Calculated properties

formula, case, theory, remark, result
"shorted Hf0.5Zr0.5O2-based FeCAP (Pca21 phase, (001) orientation) with CoSi2(001) electrodes terminated by silicon", "16 cation layers thick, ordered alloy, fluorite-type CoSi2 strained to match the film, abrupt interfaces, single domain, polarization referenced to cubic fluorite", r2SCAN+rVV10, not checked against measurements; the electrode is strained by up to 5.1%, "zero-field out-of-plane polarisation of the structure at the film centre, referenced to the cubic fluorite phase 55.0 μC/cm²; mid-film electric displacement 55.0 μC/cm²; mid-film strain along the film normal, referenced to bulk with identical in-plane lattice constants 0.0 %"
solid Ta2(NEt2)4Cl6, "molecular solid, P-1, 2 f.u. per primitive cell", rev-vdW-DF2, -, crystal density 2.042 g/cm3